First-principles data

* NbAuZn$_2$ in P4/mmm, tetragonal, Mössbauer hyperfine parameters of 197Au: r2SCAN meta-GGA quadrupole splitting (Au) 0.72 mm/s, field gradient Vzz (Au) 6.75 ×10²¹ V/m², field gradient's asymmetry (Au) 0.00
* La2Hf2O5Se2 in I4/mmm: GW (G0W0 from r2SCAN) calculated band gap 3.3 eV
* tetragonal Sr$_2$ZnMoO$_6$: GW (G0W0 from r2SCAN) calculated least direct gap 3.97 eV, quasiparticle weight at valence top 0.74, quasiparticle weight at conduction bottom 0.77, calculated least direct gap with spin-orbit coupling 3.97 eV
* CoIrPd in Pmmn, orthorhombic: r2SCAN meta-GGA field gradient Vzz (Ir) 5.84 ×10²¹ V/m², field gradient's asymmetry (Ir) 0.01
* BaAuP in P2$_1$3, cubic, Mössbauer hyperfine parameters of 197Au: r2SCAN+rVV10 quadrupole splitting (Au) 6.38 mm/s, field gradient Vzz (Au) 60.2 ×10²¹ V/m², field gradient's asymmetry (Au) 0.00
* MnFe$_6$Co in R$\bar{3}$m, rhombohedral: r2SCAN+SOC orbital moments (spins along c, Mn) -0.003 μB, orbital moments (spins along a, Mn) -0.001 μB
* Ca$_2$NiIr$_2$ in Immm, orthorhombic: r2SCAN meta-GGA daylight through a 10 nm film 30 %
* SrZrWO$_6$ in P$\bar{3}$1c, trigonal: r2SCAN meta-GGA hole polaron mass 15 m_e
* BaHgS$_2$ in Pmc2$_1$, orthorhombic: HSE06+SOC undoped Seebeck coefficient (900 K) -768 μV/K
* LaCeH2S2 in P-6m2: r2SCAN meta-GGA effective density of valence states at 300 K 1.3e+21 per cm³, distance to the next valence band of its spin 0.00 eV, distance to the valence top of the other spin 2.07 eV
* C28H32N2Si2 in P-1: r2SCAN+rVV10 shifted to the HSE06 gap Abbe number 8.5
* Sc2IrAu in P4/mmm, 193Ir Mössbauer spectrum: r2SCAN meta-GGA quadrupole splitting (Ir) 0.17 mm/s, field gradient Vzz (Ir) 1.09 ×10²¹ V/m², field gradient's asymmetry (Ir) 0.36